Cd$_4$S$_3$Se [Pmm2, #25] by WC -> calculated band gap 0.7 eV